Calculated properties

compound	space group	case	method	remark	result
Ru(0001) slab with an ordered (2×2) overlayer of O adatoms in threefold hcp positions (¼ monolayer)	-	intact adsorbed Hf(NEtMe)4, adsorbed at an areal density of 0.57/nm²	r²SCAN on r²SCAN+rVV10 geometries	-	adsorbate-modified work function 3.69 eV
initially bare amorphous HfO2 surface modified by 7.5 added HBr per nm²	-	recoil ejection of Br from the surface, kick along the outward normal to the Br atom, which has no covalent bonds to the surface and lies 2.23 Å below the highest atom, 1.19 nm² cell at 0 K, one trajectory after a recoil of 5.44 eV	r²SCAN molecular dynamics	a learned potential made the glass	normal kinetic energy of the Br atom at 14.8 fs 5.11 eV; normal kinetic energy of the Br atom at 29.8 fs 4.53 eV; normal kinetic energy of the Br atom at 44.8 fs 3.97 eV; normal kinetic energy of the Br atom at 61.3 fs 3.41 eV; normal kinetic energy of the Br atom at 79.3 fs 2.93 eV; normal kinetic energy of the Br atom at 98.8 fs 2.53 eV
Pt	Fm-3m, cubic	S at a vacancy trap site, S coordinated by 8 Pt, vacancy formation energy included, S from H2S releasing H2	r²SCAN+rVV10 on rescaled r²SCAN geometries	not checked against measurements; run without spin, though r2SCAN would give the crystal moments	energy of solution ΔE_sol (ZPE not included) 1.23 eV; energy of solution corrected for zero-point vibrations using r2SCAN frequencies 1.13 eV
gas-phase abstraction Cu(P(CH3)3)(acac) + O → Cu(CH3C(O)CHC(CH2)O)(P(CH3)3) + OH	-	acac: acetylacetonate	PW6B95-D3(BJ)//ωB97X-D3(BJ)	the same calculation in ωB97M-V missed its lab check on transition metals' reaction enthalpies	reaction enthalpy ΔHr (298 K) -37.7 kJ/mol